First-principles data

SrCuNiP2 (I-4m2), (100) surface, 12.0 Å film / DFT-LDA / density of states within about 0.2 eV of the Fermi level: 0.375 states/eV per atom
MoRh$_3$Zn$_2$ (P4/mmm, tetragonal) / OFR2 / density of states within about 0.2 eV of the Fermi level: 0.619 states/eV per atom
CaZnIn$_4$, (110) thin film, approximately 13 Å thick, indexed in the unit cell of the ordered structure / DFT-LDA / density of states within about 0.2 eV of the Fermi level: 0.392 states/eV per atom
MgZrNi$_2$, (010) thin film, roughly 10 angstroms thick, using the ordered phase's crystallographic axes, outermost magnesium atoms replaced by indium / DFT-LDA / density of states within about 0.2 eV of the Fermi level: 0.785 states/eV per atom
Ti4RuPd (P4/mmm) / r²SCAN / density of states within about 0.2 eV of the Fermi level: 0.662 states/eV per atom
CoCuSn$_4$(101) surface (P4/mmm, tetragonal), t$_{film}$ = 3.6 Å / r²SCAN / density of states within about 0.2 eV of the Fermi level: 0.618 states/eV per atom / spin polarisation near the Fermi level: 7.71 % / largest spin moment on one atom: 1.869 μB
Sr$_2$PdNiAs$_4$ (Amm2, orthorhombic) / vdW-DF3-opt2 / density of states within about 0.2 eV of the Fermi level: 0.372 states/eV per atom
Y$_3$PTe$_2$ (P$\bar{3}$m1, trigonal) / r²SCAN / density of states within about 0.2 eV of the Fermi level: 0.437 states/eV per atom